First-principles data

β-ZrF4(100) plus one ZrF4 formula unit, reaction Zr* + 4 F* + 2 THF(g) → ZrF4(THF)2(g) at the added Zr atom (originally bonded to 6 F), in-plane supercell area: 1.54 nm2 by r²SCAN+rVV10 (remark: not checked against measurements) -> overall reaction energy per atom removed 0.07 eV
unmodified nickel (111), ordered monolayer of the amine C6H7N (R-NH2 → RNH2*, R = phenyl), packing density 3.85 molecules/nm², 2 per supercell by rev-vdW-DF2 (remark: not checked against measurements; uncertain by about 0.2 μB) -> change in the ferromagnetic slab's spin moment on coating -0.2 μB per molecule
gaseous Re(SiH2Cl)Cl4 by r²SCAN-D4//ωB97X-D3(BJ) (remark: the singlet is spin-contaminated, so the true gap may be twice this; strong spin-orbit coupling is left out) -> energy of the singlet relative to the triplet 32.9 kJ/mol
amorphous Ga-Zn mixed oxide with a molar Ga-to-Zn ratio of 2:1, Ga atom (bonded to 4 O; 3.47 Å from the defect) at an O vacancy holding one H (charge +1; as H on metal; the missing O was bonded to 3 Ga; nearest metals Ga at 1.6 Å, Ga at 2.2 Å, Ga at 2.7 Å, Zn at 3.2 Å and Ga at 3.5 Å) by HSE06 on r²SCAN geometries (remark: such values missed their lab check; a learned potential made the glass) -> quadrupole coupling C_Q of ⁷¹Ga 30.7 MHz
W (Im-3m), step along [1-10] on the (110) surface, unreconstructed, one layer high by RPBE on rescaled PBEsol geometries (remark: not checked against measurements; not resolved from the numerical error) -> step-step repulsion coefficient A (in an energy per length of A/w² for terraces of width w) -140 meV Å
beta-carborundum, Ti(C), charge state +1, 1 unpaired electron, off-center Ti, resembling a vacancy-interstitial pair by GGA-PBEsol (remark: from a small supercell, whose images affect the defect strongly; sensitive to a small gap between the defect's levels) -> on-site force constant of Ti (softest direction) 15.1 eV/Å², on-site force constant of Ti (intermediate direction) 30.7 eV/Å², on-site force constant of Ti (stiffest direction) 30.7 eV/Å²
CO2* decomposition into CO* and O* on molybdenum (321) precovered with 9.0 CO nm⁻², periodic surface cell of 1.11 square nanometres by RPBE//rev-vdW-DF2 (remark: the surface itself rearranges; the layer rearranges into a lower form than its reference; the layer rearranges into a higher form than its reference, and a lower one may exist; the layer has a lower arrangement that the search missed; the barrier may be far too high, as the path may not begin at the reactant's lowest pose; the search may have missed a lower arrangement of the layer) -> reverse activation barrier from the separately adsorbed products 0.55 eV
Ga and Gd co-doped wurtzite AlN (12.5% and 12.5% of cation sites, respectively), stress-free, one Al36Ga6Gd6N48 SQS, most favourable unconstrained ferroelectric reversal path identified in a cell of 48 f.u. by HSE06 on r²SCAN+rVV10 geometries (remark: 4f levels left out) -> computed band gap (at the transition state) 3.93 eV
amorphous In-Ga mixed oxide with a molar In-to-Ga ratio of 1:2, O atom (bonded to 2 In and 2 Ga; 2.75 Å from the defect) at interstitial H (charge +1; as a hydroxyl; nearest metals Ga at 2.4 Å, Ga at 2.5 Å, In at 2.5 Å, Ga at 2.6 Å and In at 2.8 Å) by HSE06 on r²SCAN geometries (remark: such values missed their lab check; a learned potential made the glass) -> quadrupole coupling C_Q of ¹⁷O 2.85 MHz
bixbyite In2O3 (Ia-3), Zr on In's site next to a vacancy of In, charge -1, spin 1/2, on the In site with 6 O at a mean 2.18 Å and the In site with 6 O at a mean 2.19 Å, about C1 symmetry, nucleus: Zr with 6 O at 1.97 to 2.26 Å, part of the defect, 5.37 Å from the atom with the most spin by PBEsol on HSE06 geometries (remark: this charge is never the stable one; the sign means little, as η is near 1) -> quadrupole coupling eQVzz/h of ⁹¹Zr 37.5 MHz
β-trisilicon tetranitride (P6_3/m, No. 176), (Ge(Si)–P(Si)) defect complex, M_tot = 1 μ_B at q = 0, M_tot = 0 μ_B at q = -1, metastable state at q = -1 by r2SCAN meta-GGA (remark: one charge is never the lowest (negative U); from an extrapolated curve; such barriers missed their lab check, and real ones can be far lower) -> classical capture barrier from the configuration-coordinate curves (hole capture at charge -1) 1.01 eV
strained Si0.75Ge0.25(001)-(2×1):H, lattice-matched in plane to Si (−1.0%), with the reaction site excluded from the H coverage, reaction Cl* + H* → HCl(g) (recombinative desorption) at neighbouring atoms of two dimers in one row (Si-Cl and Ge-H), 2.36 nm² simulation cell by transition-state theory on r²SCAN+rVV10 (remark: this method missed its lab check on barriers; a lower path may exist; one random arrangement of the alloy; the saddle may be that of another motion) -> log10 of the rate constant of crossing the barrier in s⁻¹ (400 °C) -6.4, log10 of the rate constant of crossing the barrier in s⁻¹ (600 °C) -1.6, log10 of the rate constant of crossing the barrier in s⁻¹ (800 °C) 1.5, log10 of the rate constant of crossing the barrier in s⁻¹ (1000 °C) 3.6
titanium disilicide (Cmcm, No. 63), S(i) diffusion, kick-out of Si by S, highest saddle point for 3D diffusion, S coordinated by 5 Si and 2 Ti, host Si atoms displaced from their lattice sites by r2SCAN meta-GGA (remark: rough, from a coarse k-mesh) -> relaxation volume 26.2 Å³
homogeneous gas reaction in which RhH(CO)3 oxidatively adds SiHCl3 to afford RhH2(SiCl3)(CO)3 by ωB97X-D3(BJ) -> activation entropy at 298 K and 1 bar (from separated reactants, singlet path) -175.6 J/(mol K), zero-point contribution to the activation enthalpy (from separated reactants, singlet path) 2.6 kJ/mol
wurtzite gallium mononitride, Sr(Ga), charge +1, spin 1, about Cs symmetry, nucleus: N with 4 Ga at 1.92 to 1.96 Å, 2.84 Å from the atom with the most spin, mean of 2 alike by HSE06 hybrid DFT -> net p spin on the atom (in its PAW sphere) 0.045 electrons
reaction Ir(EtCp)(cod)* → Ir(cyclo[C(CHCH3)CHCHCHCH])(cod)* + H* on Ir(211) precovered with 7.7 O per nm², 1.82 nm² cell, cod: 1,5-cyclooctadiene by optB88-vdW//rev-vdW-DF2 (remark: the same calculation in rev-vdW-DF2 missed its lab check on clean surfaces' barriers; any barrier to entering the layer is left out) -> energy of the transition state relative to the gas-phase reactant -1.31 eV
the gas-phase abstraction WH2Cp2 + Br → WHCp2 + HBr by ωB97X-D3(BJ) -> reaction entropy at 298 K and 1 bar 33.9 J/(mol K), zero-point contribution to the reaction enthalpy -9.9 kJ/mol
Ag(111) (clean surface), Cl atom (in Cl4Mo; bonded to Mo, and to Ag of the surface; one of 3 alike) of the adsorbed product of the step MoCl5 → MoCl4* + Cl*, surface concentration Γ = 0.87 nm⁻² by r²SCAN on r²SCAN+rVV10 geometries (remark: may be in another magnetic state; the product may have lower forms) -> Bader charge of Cl (ground state) -0.56 e, range of the initial-state Cl 2p3/2 shifts over the like atoms (highest less lowest) 0.09 eV
near-interface Si vacancy with added H at Si3N4 on Si(001), z = 3.8 Å into Si, with z = 0 at interface 1 by TASK (remark: one site in one model; one charge is only metastable; the passivant doesn't stay bonded at the defect; includes a wider rearrangement of the stack; its rebonding leaves an atom further out short of a bond; the same calculation in HSE06 missed its lab check) -> transition level above valence band of Si (+3/+2) -0.65 eV, transition level above valence band of Si (+2/+1) -0.71 eV
hafnon (hafnium(IV) silicate), (Si(Hf)–Si(Hf)) defect complex, charge +2, C1 symmetry, local vibrational mode: the highest of 4 found about its light atoms, in a phonon gap by r2SCAN meta-GGA (remark: further local modes may be missing) -> share of the mode's kinetic energy (on an O 1.60 Å from the defect's Si, the higher in share of 2 such) 0.17, share of the mode's kinetic energy (on a nearby Si) 0.14, share of the mode's kinetic energy (on one of the defect's two Si) 0.10, share of the mode's kinetic energy (on the other of the defect's two Si) 0.09, share of the mode's kinetic energy (on an O 1.64 Å from the defect's Si) 0.05, share of the mode's kinetic energy (on an O 1.68 Å from the defect's Si) 0.05
CuAu-ordered Ga0.5Al0.5As, bromine on the arsenic site, atomically ordered alloy by r2SCAN meta-GGA -> distance from the Br atom to its nearest neighbour, Al (charge +2) 2.64 Å, displacement of the Br atom from the lattice site (charge +2) 0.07 Å, distance from the Br atom to its nearest neighbour, Al (charge +1) 2.57 Å, displacement of the Br atom from the lattice site (charge +1) 0.11 Å, distance from the Br atom to its nearest neighbour, Al (charge 0) 2.55 Å, displacement of the Br atom from the lattice site (charge 0) 0.12 Å
reaction Ru(dmbd)(CO)3* → Ru(dmbd)(CO)2* + CO* on Ru(0001) precovered with 3.8 CO per nm², 1.59 nm² cell, dmbd: 2,3-dimethylbutadiene by harmonic transition-state theory on r²SCAN+rVV10//rev-vdW-DF2 (remark: the same calculation in rev-vdW-DF2 missed its lab check on clean surfaces' barriers; a ligand is bound by another atom than usual; an adsorbed state may be short-lived; may be too fast, as any rise to the separated fragments isn't counted) -> log10 of the forward rate constant in s⁻¹ (200 °C) 8.0, log10 of the forward rate constant in s⁻¹ (300 °C) 8.9, log10 of the forward rate constant in s⁻¹ (400 °C) 9.5
(101) face of α-cristobalite (SiO2) bearing 4.9 single silanols (≡Si–OH) per square nanometre, reaction Al-O-H* + SiMe3(NMe2) → Al-O-SiMe3* + HNMe2 (next cycle's ligand exchange; following O-H* + AlMe3 → O-AlMe2* + CH4 and then O-AlMe2* + H2O → O-AlMe(OH)* + CH4 and then O-AlMe(OH)* + H2O → O-Al(OH)2* + CH4; the grafted Al is bonded to one O and one OH of the surface), computational cell spanning 1.63 nm^2 by r²SCAN+rVV10 (remark: the starting surface has a lower form) -> zero-point correction to the reaction energy (from the separated reactants to the separated products) 0.06 eV
interstitial H near the interface of SiO2 on 4H-SiC(11-20), 1.5 Å into the 4H-SiC from interface 1, bonded to 1 C + 1 Si at charge +1, bonded to 2 Si at charge -1 by HSE06 hybrid DFT (remark: one site in one model; a metastable level; this method missed its lab check) -> transition level above valence band of amorphous SiO2 (0/-1) 4.21 eV, transition level below conduction band of amorphous SiO2 (0/-1) 3.26 eV